crystal & space group & theory & result \\
\hline
LaAlWO$_{6}$ & P312, #149 & r²SCAN & ratio of bulk to shear moduli (K/G) 2.59; v$_{l}$ 6.00 km s⁻¹; S-wave velocity V$_{S}$ 3.03 km s⁻¹; average sound speed v$_{avg}$ 3.40 km s⁻¹; θ$_{D}$ 432 K; minimal lattice thermal conductivity (k$_{min}$) 1.2 W/(m·K) \\
La3Sc4Ga4 & Immm & r²SCAN & calculated band gap 0.00 eV \\
La$_{3}$Ir$_{2}$ & R-3, #148 & r²SCAN & calculated band gap with SOC 0.00 eV \\
LaCrTe$_{3}$ & Pnma, #62 & r2SCAN+rVV10 & cell volume per atom 27.9 Å3/atom \\
Zr$_{5}$Sn$_{3}$B & P6$_{3}$/mcm, #193 & r²SCAN & B 2p electron count per atom (filled states) 2.4; occupied B 2p band center relative to the Fermi level -2.24 eV \\
RbGdTe$_{2}$ & R-3m, #166 & r2SCAN+rVV10 & NN Gd–Te separation 3.13 angstrom; NN Rb–Te separation 3.62 angstrom \\
Rb$_{2}$LaUTe$_{4}$ & P2/m, #10 & r2SCAN+rVV10 shifted to the HSE06 gap & 589 nm refractive index for polarization 9° off the c-axis 2.30; refractive index n along [010] at λ = 589 nm 2.34; refractive index at 589 nm nearly normal to the bc plane 2.34 \\
Ca2MnTiO6 & I4/m & HSE06 & largest magnitude of the magnetisation integrated over one Mn-centred atomic sphere 2.56 μB \\